Calculated properties

HSE06 run on MnNiS₂ (P6₃mc) finished: density = 4.62 g/cm³
PBE run on β-B2O3 (Cmc21) finished: density = 3.01 g/cm³, cohesive energy = 6.71 eV/atom [measured: density = 3.11 g/cm³ (B2O3-II); B2O3 (phase not stated): cohesive energy = 3145.7 kJ/mol (298.15 K, enthalpy of atomisation at 298 K)]
r2SCAN run on SnTi₃ (Pm3̄n) finished: density = 5.96 g/cm³, energy above competing phases = -48 meV/atom, cohesive energy = 4.67 eV/atom, states at Fermi level = 0.61 per eV per atom [measured: SnTi3 (P63/mmc): density = 6 g/cm³]
r2SCAN run on La2(CN2)NCl (Cmmm) finished: density = 4.77 g/cm³, energy above competing phases = -96 meV/atom, cohesive energy = 6.05 eV/atom
r2SCAN run on BePd₃Sb₂Zr₃ (P3m1) finished: density = 7.63 g/cm³, energy above competing phases = 127 meV/atom, cohesive energy = 4.90 eV/atom, states at Fermi level = 0.30 per eV per atom
r2SCAN run on YCuZnP2 (P3m1) finished: density = 5.25 g/cm³, energy above competing phases = -34 meV/atom, cohesive energy = 4.17 eV/atom
rev-vdW-DF2 run on Bi₂OS₂ (P4/nmm) finished: density = 7.51 g/cm³, energy above competing phases = -7 meV/atom
r2SCAN run on CsSnIO6 (P312) finished: density = 4.74 g/cm³, energy above competing phases = 45 meV/atom, cohesive energy = 3.62 eV/atom
r2SCAN run on ScMn2Ge2 (I4/mmm) finished: density = 6.00 g/cm³, cohesive energy = 4.09 eV/atom, states at Fermi level = 0.675 per eV per atom
r2SCAN+D4 run on C6H2O2Cl4 (P21/c) finished: density = 2.04 g/cm³, energy above competing phases = 164 meV/atom
r2SCAN run on CuGa₂LaMn (I4̄m2) finished: density = 6.80 g/cm³, cohesive energy = 3.80 eV/atom, states at Fermi level = 0.431 per eV per atom
r2SCAN run on F₄Re (Cmce) finished: density = 6.71 g/cm³, cohesive energy = 4.36 eV/atom [measured: F4Re (tetragonal): density = 7.49 g/cm³ (298 K)]
PBE run on GaScTi (P6₃/mmc) finished: density = 4.87 g/cm³, energy above competing phases = 68 meV/atom, cohesive energy = 4.40 eV/atom, states at Fermi level = 0.61 per eV per atom
r2SCAN+rVV10 run on ordered Ba₀.₂Sr₀.₈O (I4/mmm) finished: density = 5.28 g/cm³, energy above competing phases = 27 meV/atom, cohesive energy = 5.40 eV/atom
r2SCAN run on PRhSe (R3) finished: density = 7.13 g/cm³, energy above competing phases = 6 meV/atom, cohesive energy = 4.54 eV/atom [measured: PRhSe (pyrite-type derivative): density = 7.26 g/cm³ (298 K, ordered, X-ray density)]
r2SCAN run on AuKO₂ (Cmce) finished: density = 6.76 g/cm³, energy above competing phases = -122 meV/atom, cohesive energy = 3.41 eV/atom [measured: AuKO2 (Pmmm): density = 7.06 g/cm³ (X-ray powder diffraction)]
r2SCAN+rVV10 run on BeS₂Zn (R3m) finished: density = 3.41 g/cm³, energy above competing phases = 49 meV/atom, cohesive energy = 3.98 eV/atom
r2SCAN run on Mn₃S₄ (I4₁/amd) finished: density = 3.66 g/cm³, energy above competing phases = 22 meV/atom, cohesive energy = 4.02 eV/atom
r2SCAN+rVV10 run on NaLaHf2O6 (Imm2) finished: density = 7.76 g/cm³, cohesive energy = 7.14 eV/atom
r2SCAN run on CrF₆Pd (P1̄) finished: density = 4.72 g/cm³, energy above competing phases = 31 meV/atom, cohesive energy = 3.87 eV/atom
PBE run on AlW₂ (P3̄m1), spin-paired calculation finished: density = 13.89 g/cm³, cohesive energy = 6.74 eV/atom, states at Fermi level = 0.55 per eV per atom
r2SCAN run on Co₉PrSi₂ (I4₁/amd) finished: density = 8.02 g/cm³, energy above competing phases = 101 meV/atom, states at Fermi level = 0.71 per eV per atom
r2SCAN+U run on O₄SbV (Cmmm) finished: density = 5.94 g/cm³, energy above competing phases = 26 meV/atom [measured: O4SbV (P42/mnm): density = 5980 kg/m³]
r2SCAN run on elpasolite AlCs₂F₆K finished: density = 4.25 g/cm³, energy above competing phases = -40 meV/atom, cohesive energy = 4.57 eV/atom
r2SCAN+rVV10 run on AuCs₂I₇ (I4/mmm) finished: density = 4.89 g/cm³, energy above competing phases = 28 meV/atom, cohesive energy = 2.32 eV/atom
r2SCAN+rVV10 run on GaLi₄MnSb₃ (Pmmn) finished: density = 4.33 g/cm³, cohesive energy = 2.88 eV/atom
r2SCAN run on F₈NiRu (C2/m) finished: density = 4.23 g/cm³, cohesive energy = 3.65 eV/atom
r2SCAN+U run on Be₂CoO₃ (Cmc2₁) finished: density = 4.20 g/cm³
r2SCAN run on Cr₃KS₅ (C2/m) finished: density = 3.43 g/cm³, energy above competing phases = -10 meV/atom, cohesive energy = 4.08 eV/atom
r2SCAN+rVV10 run on Al₃Te₅Tl (P2₁) finished: density = 5.11 g/cm³, cohesive energy = 3.39 eV/atom
r2SCAN+rVV10 run on Cl₂NZr₂ (P3̄m1) finished: density = 4.97 g/cm³, cohesive energy = 5.91 eV/atom, states at Fermi level = 0.21 per eV per atom
r2SCAN+rVV10 run on NaO₂PbTl (P2₁/m) finished: density = 8.38 g/cm³, energy above competing phases = -8 meV/atom, cohesive energy = 3.66 eV/atom